Calculated properties

1. (110) TiNb2As surface [I-4, #82], film 14.4 angstroms in thickness: r2SCAN E_surf 1.68 J/m²
2. (101) AuCuIn4 surface [P4/mmm, #123], film 11.1 angstroms in thickness: PBEsol E_surf 0.75 J/m²
3. (100) perovskite strontium hafnium sulfide surface [Pnma, #62], film 14.1 angstroms in thickness: PET-OMat-S+D3(BJ) (machine-learned potential) E_surf 0.81 J/m²
4. (311) CaTl3 surface [Pm-3m, #221], film 8.6 angstroms in thickness: PET-OMat-S (machine-learned potential) (remark: doubtful: the cells may differ in a second way, such as a distortion that only some of them made, so their differences needn't come from the stated change) E_surf 0.43 J/m²
5. (11-20) La4N2O surface [R-3m, #166], film 9.1 angstroms in thickness: r2SCAN E_surf 0.91 J/m²
6. (100) NiCu2Al surface [I4/mmm, #139], film 3.5 angstroms in thickness: PET-OMAD-S (machine-learned potential) E_surf 2.04 J/m²
7. (0001) Mn2Ga2Sn surface [P-3m1, #164], film 9.9 angstroms in thickness: PBEsol E_surf 1.70 J/m²
8. (010) GaAlN2 surface [Pna21, #33], film 12.6 angstroms in thickness: PBEsol E_surf 2.15 J/m²
9. (110) RuPtNi2Al2 surface [P4mm, #99], film 7.9 angstroms in thickness: r2SCAN E_surf 1.94 J/m²
10. (100) CsNaPo surface [P4/nmm, #129], film 10.7 angstroms in thickness: PBEsol E_surf 0.26 J/m²
11. (100) MoGeSi surface [P4/nmm, #129], film 8.5 angstroms in thickness: PET-OMat-S (machine-learned potential) E_surf 1.84 J/m²
12. (010) NbWPd2Si2 surface [P21/m, #11], film 7.4 angstroms in thickness: SevenNet-0 (machine-learned potential) E_surf 1.69 J/m²
13. (110) Ti8Nb surface [I4/mmm, #139], film 18.4 angstroms in thickness: PBEsol E_surf 1.84 J/m²
14. (110) In2AsBi surface [I-42d, #122], film 4.6 angstroms in thickness: PBEsol E_surf 0.35 J/m²
15. (001) TiVO4 surface [C2/m, #12], film 6.2 angstroms in thickness: r2SCAN E_surf 0.72 J/m²
16. Ba3Sr2Ca [Cmmm], (100) surface, 6.6 Å film: r2SCAN E_surf 0.34 J/m²
17. (110) TaW2Mo surface [P4mm, #99], film 4.5 angstroms in thickness: SG4 (remark: doubtful: it includes the strain energy of another functional's geometry) E_surf 3.38 J/m²
18. (101) MoCr8 surface [I4/mmm, #139], film 10.8 angstroms in thickness: PBEsol E_surf 3.69 J/m²
19. ScMnSi [P4/nmm], (100) surface, 5.6 Å film: SevenNet-l3i5 (machine-learned potential) E_surf 1.93 J/m²
20. (111) L12 VRh3 surface, film 4.3 angstroms in thickness: r2SCAN+D3(BJ) E_surf 2.84 J/m²
21. (100) RbNa2NiO2 surface [I4/mmm, #139], film 9.3 angstroms in thickness: r2SCAN (remark: doubtful: the reference from which the result counts may be unsound) E_surf 0.30 J/m²
22. (010) Mo2N3 surface [Cm, #8], film 8.5 angstroms in thickness: optB88-vdW (remark: doubtful: it includes the strain energy of another functional's geometry) E_surf 2.55 J/m²
23. (11-20) YNiAl4Ge2 surface [R-3m, #166], film 10.2 angstroms in thickness: HSE06 (remark: doubtful: it includes the strain energy of another functional's geometry) E_surf 1.37 J/m²
24. (110) ZrIr2Zn surface [Fm-3m, #225], film 6.6 angstroms in thickness: r2SCAN+SOC E_surf 2.13 J/m²
25. (110) W6Mo surface [C2/m, #12], film 8.7 angstroms in thickness: r2SCAN E_surf 3.73 J/m²
26. (110) LiTlSe2 surface [I-42d, #122], film 4.2 angstroms in thickness: WC (remark: doubtful: it includes the strain energy of another functional's geometry) E_surf 0.26 J/m²
27. Ca2Ru3O8 [C2/m], (110) surface, 9.9 Å film: r2SCAN E_surf 1.11 J/m²
28. (010) MgIn2 surface [Cm, #8], film 8.4 angstroms in thickness: PBEsol E_surf 0.59 J/m²
29. (100) MnCo4Ni4 surface [I4/mmm, #139], film 7.4 angstroms in thickness: PBEsol E_surf 2.75 J/m²
30. NaAgF2 [C2/m], (100) surface, 10.9 Å film: SevenNet-l3i5 (machine-learned potential) E_surf 0.19 J/m²
31. (110) HfMoO4 surface [I41/amd, #141], film 3.5 angstroms in thickness: PET-OMat-S (machine-learned potential) E_surf 1.03 J/m²
32. (110) TiRhCu surface [I4mm, #107], film 11.1 angstroms in thickness: PET-OMat-S (machine-learned potential) E_surf 1.69 J/m²